## B30Co34Fe36 metallic glass
DFT (r2SCAN) results
remark: a learned potential made the glass
harmonic cV at 500 K: 0.532 J/g·K
harmonic cV at 600 K: 0.544 J/g·K